Simulation summary

| Compound | Symmetry | Case | Functional | Remark | Result |
|---|---|---|---|---|---|
| SiH2F2(ads) → SiH2F(ads) + F(ads) on HfSi(210) (Si termination, b < c < a setting) | - | - | r2SCAN+rVV10//rev-vdW-DF2 | the same calculation in rev-vdW-DF2 missed its lab check; no saddle, as the path falls straight to the products | maximum energy along the proposed reaction path, relative to the adsorbed reactant 0.27 eV; top of the proposed energy profile, with the gas-phase reactant as the zero of energy -1.24 eV |
| cubic Sc2O3 | Ia-3 | fluorine–aluminum defect pair (FO–AlSc), charge -1, C1 symmetry, atom: the defect's Al, with 5 O and 1 F as neighbours | HSE06 at r2SCAN's lattice | - | ωE (stiffest axis, all other atoms clamped, 80-site cell, 1 k-point) 440 1/cm |
| (0001)-oriented AlN with NH2 (θ = 0.75) and NH3 (θ = 0.25) preadsorbed on separate top Al atoms, plus HCl adsorbed at an areal density of 8.0 × 10¹⁴ cm⁻² | - | removal of one surface atom as NH3(g), 1.00 nm² slab cell | HSE06//r2SCAN+rVV10 | not checked against measurements; an upper bound; the polar slab has an unscreened field | removal energy of the most easily removed site found, with surface species providing any ligands 1.50 eV |
| unsupported 7-cation-layer (101) slab cleaved from ferroelectric o-ZrO2 (Pca21) | - | bulk P ∥ c, clean slab | HSE06 on r2SCAN+rVV10 geometries | not checked against measurements; it may have no barrier to the lower form; only metastable; the k-mesh can miss a band edge | electron affinity (EA) on the face with positive polarisation charge 1.29 eV; theoretical band-gap energy (counting any surface states) 4.2 eV |